First-principles data

Task: estimate the HSE06-D3(BJ)//r2SCAN+rVV10 with a ωB97M-V cluster correction result for the reaction Ge-O-H* + InMe3 → Ge-O-InMe2* + CH4 (next cycle's ligand exchange; following O-H* + GeCl4 → O-GeCl3* + HCl and then O-GeCl3* + H2O → O-GeCl2(OH)* + HCl and then O-GeCl2(OH)* + H2O → O-GeCl(OH)2* + HCl and then O-GeCl(OH)2* + H2O → O-Ge(OH)3* + HCl; the grafted Ge is bonded to one O of the surface) on hydroxylated α-cristobalite SiO2(101) (single silanols, 4.9 OH/nm²) (1.63 nm² supercell) (remark: not checked against measurements).
Answer: adsorption energy before reaction (negative if bound) -0.94 eV, reaction energy (from the separated reactants to the separated products) -1.59 eV, reaction energy (from the separated reactants to the adsorbed products, before desorption) -1.74 eV and desorption energy of the gaseous product 0.15 eV